Simulation summary

formula, system, method, remark, result
amorphous HfO2 with 6.7 OH/nm², "reaction O-H* + HfCl4 → O-HfCl3* + HCl at a full inhibitor layer of 1,2-ethanedithiol (bound by ethanedithiol + OH* → C2H5S2* + H2O; 3.3 per nm²), less one molecule per cell,, 1.19 nm² surface unit cell", r2SCAN+rVV10, an unconfirmed saddle; one patch of a glass that a learned potential made, reacting H···Cl separation at the transition state 1.44 Å; reacting Hf···O separation at the transition state 2.16 Å; reacting O···H separation at the transition state 1.42 Å; reacting Hf···Cl separation at the transition state 2.76 Å
O-terminated TiN(111) with 1 ML O on the sites of the next N layer and H on 1/3 of the O atoms, "reaction O-H* + HfCl4 → O-HfCl3* + HCl at a full inhibitor layer of 3-hexyne (bound by hexyne + H* → C6H11*; 3.1 per nm²), less one molecule per cell,, 1.62 nm² surface unit cell", r2SCAN+rVV10, -, reacting H···Cl separation at the transition state 1.36 Å; reacting Hf···O separation at the transition state 2.23 Å; reacting O···H separation at the transition state 1.62 Å; reacting Hf···Cl separation at the transition state 2.76 Å
amorphous Al2O3 with 7.2 OH per nm², "reaction O-H* + MoCl5 → O-MoCl4* + HCl at a full inhibitor layer of FC6H4NH2 (bound by FC6H4NH2 + OH* → C6H5NF* + H2O; 3.6 per nm²), less one molecule per cell,, 1.11 nm² cell", r2SCAN+rVV10, one patch of a glass that a learned potential made; the slab has a lower form, reacting H···Cl separation at the transition state 1.42 Å; reacting Mo···O separation at the transition state 1.87 Å; reacting O···H separation at the transition state 1.43 Å; reacting Mo···Cl separation at the transition state 3.58 Å
amorphous SiO2 with 4.1 OH/nm², "reaction O-H* + MoCl5 → O-MoCl4* + HCl at a full inhibitor layer of (dimethylamino)dimethyl(3,3,3-trifluoropropyl)silane (bound by SiMe2(C2H4CF3)(NMe2) + H* → SiC5H10F3* + C2H7N; 2.1 per nm²), less one molecule per cell,, 1.45 nm² surface unit cell", r2SCAN+rVV10, one patch of a glass that a learned potential made; the slab has a lower form, reacting H···Cl separation at the transition state 1.47 Å; reacting Mo···O separation at the transition state 2.03 Å; reacting O···H separation at the transition state 1.32 Å; reacting Mo···Cl separation at the transition state 2.66 Å
"W native oxide, modeled as a-WO3 with 4.1 OH/nm²", "reaction O-H* + HfCl4 → O-HfCl3* + HCl at a full inhibitor layer of trimethoxy(propyl)silane (bound by Si(nPr)(OMe)3 + H* → SiC5H13O2* + CH4O; 2.0 per nm²), 1.46 nm² surface unit cell", r2SCAN+rVV10, an unconfirmed saddle; one patch of a glass that a learned potential made, "reacting H···Cl separation at the transition state 2.29 Å; transition-state Hf-O distance of the reacting pairs, shorter of the two 2.45 Å; longer of the two reacting Hf-O distances at the TS 3.34 Å; reacting O···H separation at the transition state 0.98 Å; reacting Hf···Cl separation at the transition state 2.45 Å"
"Si-OH/Ge-H-terminated Si0.5Ge0.5(100), every dimer having OH on its Si and H on its Ge, on alternate sides of the row", "reaction O-H* + MoCl5 → O-MoCl4* + HCl at a full inhibitor layer of (dimethylamino)trimethylsilane (bound by SiMe3(NMe2) + H* → SiC3H9* + C2H7N; 3.3 per nm²), less one molecule per cell,, 1.22 nm² surface unit cell", r2SCAN+rVV10, an electron may have moved between the precursor and the surface; one random arrangement of the alloy, reacting H···Cl separation at the transition state 1.39 Å; reacting Mo···O separation at the transition state 2.09 Å; reacting O···H separation at the transition state 1.49 Å; reacting Mo···Cl separation at the transition state 2.66 Å
amorphous TiO2 with 4.1 OH/nm², "reaction O-H* + TiCl4 → O-TiCl3* + HCl at a full inhibitor layer of acetylacetone (enol) (bound by Hacac + OH* → C5H7O2* + H2O; 2.0 per nm²), less one molecule per cell,, 1.46 nm² surface unit cell", r2SCAN+rVV10, one patch of a glass that a learned potential made, "reacting H···Cl separation at the transition state 1.49 Å; reacting Ti···O separation at the transition state 1.81 Å; shortest reacting O–H distance at the TS (of 3) 0.99 Å; longest reacting O–H bond distance in the transition-state structure, of 3 1.75 Å; reacting Ti···Cl separation at the transition state 2.83 Å"